DFT results

When the Si_2O≡Si• dangling bond with added OH, near the SiO2/Si(001) interface (1.3 Å into the Si from interface 1) is calculated with DFT-HSE06 (remark: one site in one model; its depth differs with its charge), the M_tot (spin) for charge state 0 is 0.00 Bohr magnetons.

When the nitrogen-vacancy–fluorine complex near the interface of Al2O3-capped GaN(0001) (4.1 Å into the GaN from interface 1, the Ga face, (0001), of GaN against Al2O3) is calculated with DFT-HSE06 (remark: one site in one model), the M_tot (spin) for charge state +2 is 0.00 Bohr magnetons, the nearest-neighbor distance of the F atom, to Ga, charge state +2 is 2.181 angstrom and the partial charge of the fluorine atom from intrinsic atomic orbitals, charge state +2 is -0.45 e.

When an O vacancy with added 2 H near the interface of amorphous HfO2 on amorphous SiO2 (model 2) (0.3 Å into the amorphous HfO2 from interface 1) is calculated with DFT-HSE06 (remark: one site in one model), the M_tot (spin) for charge state 0 is 0.00 Bohr magnetons.

We ran DFT-HSE06 on N_O-H complex near the a-Al2O3/a-In3GaZn2O8 interface (6.9 Å into the amorphous In3GaZn2O8 from interface 1) (remark: one site in one model; its depth differs with its charge) and found that its M_tot (spin) for charge state +6 is 0.00 Bohr magnetons.

We ran DFT-HSE06 on an O vacancy near the HfO2/SiO2/Si0.75Ge0.25(001) interface (Si0.75Ge0.25 strained to Si) (2.5 Å into the amorphous SiO2 from interface 1, the upper (001) face of Si0.75Ge0.25 against SiO2, at a site bonded to 2 Si) (remark: one site in one model) and found that its M_tot (spin) for charge state +1 is 1 Bohr magnetons, its shortest distance between Si atoms on opposite sides of the vacancy, charge state +1 is 4.34 angstrom and its largest Hirshfeld-projected spin on any one atom, an Si atom, charge state +1 is 0.68 Bohr magnetons.

We ran DFT-HSE06 on a near-interface V_Ga at HfO2/GaN(0001) (6.1 Å into the GaN from interface 1, the Ga face, (0001), of GaN against HfO2, at a site bonded to 4 N) (remark: one site in one model; the defect moves or rebonds away from this site) and found that its M_tot (spin) for charge state +3 is 0.00 Bohr magnetons and its shortest distance between N atoms on opposite sides of the vacancy, charge state +3 is 1.26 angstrom.

We ran DFT-HSE06 on an interface-adjacent O interstitial in the SiO2/GaN(1-100) heterostructure (0.7 Å into the amorphous SiO2 from interface 1, bonded to 2 Ga + 1 Si at charge +2, bonded to 1 Ga + 1 Si at charge -2) (remark: one site in one model) and found that its M_tot (spin) for charge state -1 is 1 Bohr magnetons, its nearest-neighbor distance of the O atom, to Si, charge state -1 is 1.607 angstrom, its partial charge of the oxygen atom from intrinsic atomic orbitals, charge state -1 is -0.81 e and its largest Hirshfeld-projected spin on any one atom, an N atom, charge state -1 is 0.63 Bohr magnetons.

We ran DFT-HSE06 on an N vacancy with added O near the SiO2/Si3N4 interface (1.8 Å into the amorphous Si3N4 from interface 1) (remark: one site in one model) and found that its M_tot (spin) for charge state 0 is 1 Bohr magnetons, its nearest-neighbor distance of the O atom, to Si, charge state 0 is 1.640 angstrom, its partial charge of the oxygen atom from intrinsic atomic orbitals, charge state 0 is -0.90 e and its largest Hirshfeld-projected spin on any one atom, an Si atom, charge state 0 is 0.47 Bohr magnetons.

We ran DFT-HSE06 on an extra carbon atom in an interstitial position near the SiO2/SiC(1-100) boundary (4H polytype) (1.2 Å into the amorphous SiO2 from interface 2, bonded to 1 C + 3 Si at charge +2, bonded to 4 Si at charge -2) (remark: one site in one model; its rebonding leaves an atom further out short of a bond; the defect moves or rebonds away from this site; its depth differs with its charge) and found that its M_tot (spin) for charge state +2 is 0.00 Bohr magnetons, its length of the shortest bond formed by the C atom, with C, in the +2 charge state is 1.559 angstrom and its partial charge of the carbon atom from intrinsic atomic orbitals, charge state +2 is -0.79 e.

When the O interstitial near the interface between HfO2/SiO2 and Si0.5Ge0.5(001) strained to Si (6.7 Å into the Si0.5Ge0.5 from interface 1, the upper (001) face of Si0.5Ge0.5 against SiO2, bonded to 2 Si at charge 0) is calculated with DFT-HSE06 (remark: one site in one model), the M_tot (spin) for charge state 0 is 0.00 Bohr magnetons, the nearest-neighbor distance of the O atom, to Si, charge state 0 is 1.610 angstrom and the partial charge of the oxygen atom from intrinsic atomic orbitals, charge state 0 is -0.92 e.

When interstitial H near the interface of amorphous Al2O3 on SnO(001) (0.0 Å into the SnO from interface 1, bonded to 1 O at charge +1, bonded to 1 Sn at charge -1) is calculated with HSE06+D3(BJ) (remark: one site in one model), the M_tot (spin) for charge state -1 is 0.00 Bohr magnetons, the nearest-neighbor distance of the H atom, to Sn, charge state -1 is 1.853 angstrom and the partial charge of the hydrogen atom from intrinsic atomic orbitals, charge state -1 is -0.23 e.

We ran DFT-HSE06 on a germanium vacancy close to the interface between SiO2 and Si0.75Ge0.25(110) strained to the Si lattice constant (2.8 Å into the Si0.75Ge0.25 from interface 1, at a site bonded to 4 Si) (remark: one site in one model) and found that its M_tot (spin) for charge state -2 is 0.00 Bohr magnetons and its shortest distance between Si atoms on opposite sides of the vacancy, charge state -2 is 2.73 angstrom.

When an As dangling bond, backed by one As, one Ga and one In, where O replaces the As, near the interface of Al2O3 on In0.5Ga0.5As(001) with As termination (1.3 Å into the In0.5Ga0.5As from interface 2, the lower As-terminated (001) face of In0.5Ga0.5As against Al2O3) is calculated with DFT-HSE06 (remark: one site in one model; the defect moves or rebonds away from this site), the M_tot (spin) for charge state -1 is 1 Bohr magnetons, the nearest-neighbor distance of the O atom, to Ga, charge state -1 is 1.765 angstrom, the partial charge of the oxygen atom from intrinsic atomic orbitals, charge state -1 is -0.82 e and the largest Hirshfeld-projected spin on any one atom, an As atom, charge state -1 is 0.73 Bohr magnetons.

When a V_N–O complex near the Si3N4/polar GaN interface (6.0 Å into the GaN from interface 2, the N face, (000-1), of GaN against Si3N4) is calculated with DFT-HSE06 (remark: one site in one model), the M_tot (spin) for charge state +1 is 0.00 Bohr magnetons, the nearest-neighbor distance of the O atom, to Ga, charge state +1 is 2.003 angstrom and the partial charge of the oxygen atom from intrinsic atomic orbitals, charge state +1 is -0.70 e.

When an O dangling bond (backed by one Si) with added H near the interface of amorphous SiO2 on monolayer MoS2 (0.7 Å into the amorphous SiO2 from interface 2) is calculated with HSE06+D3(BJ) (remark: one site in one model), the M_tot (spin) for charge state 0 is 0.00 Bohr magnetons.

When H interstitial near the amorphous HfO2/amorphous In2O3 interface (0.6 Å into the amorphous In2O3 from interface 1, bonded to 1 O at charge +1, bonded to 2 Hf + 1 In at charge -1) is calculated with DFT-HSE06 (remark: one site in one model), the M_tot (spin) for charge state 0 is 1 Bohr magnetons, the partial charge of the hydrogen atom from intrinsic atomic orbitals, charge state 0 is 0.01 e and the largest Hirshfeld-projected spin on any one atom, an H atom, charge state 0 is 0.35 Bohr magnetons.